{"formula": "Cu2 Ge1", "sg": "I4/mmm", "xc": "r2SCAN meta-GGA", "minimum copper–germanium bond distance d_min [Å]": 2.49}